r2SCAN gives orthorhombic BaBiLiS3 (Pnma) a calculated band gap of 1.85 eV.